Calculated properties

At the r²SCAN level, trigonal SrCa2Pt2Zn2P4 (#164) shows an intermediate plasma frequency ωp normalized to the smallest ωp of 15.9.